DFT results

amorphous SiO2 with 4.1 OH per nm², reaction O-H* + TiI4 → O-TiI3* + HI at a full inhibitor layer of (dimethylamino)trimethylsilane (bound by SiMe3(NMe2) + H* → SiC3H9* + C2H7N; 2.8 per nm²), less one molecule per cell,, 1.45 nm² cell, gas at 10 Pa; transition-state theory on rev-vdW-DF2//r2SCAN+rVV10 (remark: not checked against measurements; one patch of a glass that a learned potential made; the slab has a lower form; with estimated vibrations); Arrhenius activation energy of the reaction from the adsorbed state at 400 °C 0.85 eV; common logarithm of the forward reaction rate coefficient (per second, from the adsorbed state) at 400 °C 6.6; base-10 logarithm of the reverse rate coefficient in s⁻¹ at 400 °C 9.9; log10 of the reactive sticking coefficient at 400 °C -8.1
amorphous Si3N4 with 4.3 NH2 and 4.3 NH per nm², reaction N-H* + Y(MeCp)3 → N-Y(MeCp)2* + MeCpH (Y(MeCp)3 = tris(methylcyclopentadienyl)yttrium), 1.16 nm² cell, gas at 10 Pa; transition-state theory on HSE06-D3(BJ)//r2SCAN+rVV10 (remark: r2SCAN+rVV10 missed its lab check on sticking probabilities; its edge-sharing tetrahedra may be unusually reactive; one patch of a glass that a learned potential made; the reference surface relaxed to a lower form; the slab has a lower form); Arrhenius activation energy of the reaction from the adsorbed state at 250 °C 1.13 eV; common logarithm of the forward reaction rate coefficient (per second, from the adsorbed state) at 250 °C 2.2; base-10 logarithm of the reverse rate coefficient in s⁻¹ at 250 °C 7.0; log10 of the reactive sticking coefficient at 250 °C -2.9
clean ruthenium (0001) surface, reaction RuO4 → RuO3* + O* at a full inhibitor layer of octylphosphonic acid (bound by OctPO3H2 → PC8H18O3* + ½ H2; 5.7 per nm²), less one molecule per cell,, 1.57 nm² cell, gas at 10 Pa; transition-state theory on rev-vdW-DF2//r2SCAN+rVV10 (remark: not checked against measurements; a structure isn't fully relaxed; from a constrained structure, not a true saddle; other bonds change too; the adsorbed precursor is ionized, so this holds only at about one per cell; the reference layer relaxed to a lower form; the top may be a constrained point on the way into the layer; with estimated vibrations); Arrhenius activation energy of the reaction from the adsorbed state at 250 °C 0.44 eV; common logarithm of the forward reaction rate coefficient (per second, from the adsorbed state) at 250 °C 7.8
(0001) facet of wurtzite-type ZnO bearing 5.6 bridging hydroxyl (OH) groups per square nanometer, reaction O-H* + Ru(EtCp)2 → O-Ru(EtCp)* + EtCpH (Ru(EtCp)2 = bis(ethylcyclopentadienyl)ruthenium) at a full inhibitor layer of (dimethylamino)trimethylsilane (bound by SiMe3(NMe2) + H* → SiC3H9* + C2H7N; 2.8 per nm²), 1.44 nm² cell, gas at 10 Pa; transition-state theory on optB88-vdW//r2SCAN+rVV10 (remark: not checked against measurements; from a constrained structure, not a true saddle; the polar slab has an unscreened field; with estimated vibrations); Arrhenius activation energy of the reaction from the adsorbed state at 250 °C 4.69 eV; common logarithm of the forward reaction rate coefficient (per second, from the adsorbed state) at 250 °C -32.3; log10 of the reactive sticking coefficient at 250 °C -45.2